Q: What does BEEF-vdW on rev-vdW-DF2 geometries give for an ordered monolayer of the thiol C6H5F9S (R-SH → RS* + H*, R = 1H,1H,2H,2H-perfluorohexyl, H* on a surface anion) on clean rutile TiO2 (110) surface (3.49 molecules per nm², 2 per cell) (remark: this kind of calculation missed its lab check; sensitive to the slab's thickness; such changes were mostly too negative; protons moved, so the layer isn't quite the equation's product)?
A: The work function change upon coating (vacuum level shift, no band bending) is 0.22 eV.

Task: estimate the rev-vdW-DF2 result for CH3CH(CH3)NCCH3* → CH3CH(CH3)NCCH2* + H* on the Ni/Si-terminated NiSi(010) surface (lattice parameters b < a < c) (remark: not checked against measurements).
Answer: reaction energy at infinite separation of the adsorbed species 0.05 eV

Q: What does r2SCAN+rVV10//rev-vdW-DF2 give for the reaction MoO2Cl2* → MoO2Cl* + Cl* on Si-terminated Mo3Si(110) precovered with 3.7 N(CH3)2 per nm² (1.35 nm² cell) (remark: the same calculation in rev-vdW-DF2 missed its lab check on clean surfaces' barriers; the layer rearranges into a higher form than its reference, and a lower one may exist; the search may have missed a lower arrangement of the layer)?
A: The activation barrier relative to the adsorbed reactant is 0.66 eV, the transition-state energy relative to the gas-phase reactant is -2.40 eV and the coverage-induced shift of the transition-state energy from its clean-surface value, both relative to the gas phase is 0.49 eV.

Task: estimate the r2SCAN result for aluminum nitride (01-12) (space group P6_3mc) (wurtzite structure, 18.3 Å slab, with a stepped cut in a cell of 6.21 × 7.96 Å at 67°, on one of the slab's two faces, for the N atom 1.20 Å below the outermost atom) (remark: may depend on the slab's thickness).
Answer: Bader charge -2.38 e and shortest N-Al interatomic distance 1.844 Å